Simulation summary

amorphous SiO2 (densified), one CO molecule, energetically preferred site in one glass model, centered 2.78 Å from the nearest atom of the unperturbed network, closest approach C–O at 2.68 Å, guest at rest by r2SCAN+rVV10 (remark: the glass is a bond-switching model) => harmonic wavenumber ν̃ of the highest-frequency guest mode in a rigid glass matrix 2180 cm⁻¹, 2nd highest guest harmonic frequency in the frozen-host approximation 270 cm⁻¹, 3rd highest harmonic frequency from the guest-only partial Hessian 170 cm⁻¹, 4th highest harmonic frequency of the guest (host atoms fixed) 150 cm⁻¹, 5th highest harmonic frequency of the guest (host atoms fixed) 130 cm⁻¹, 6th highest harmonic frequency of the guest (host atoms fixed) 90 cm⁻¹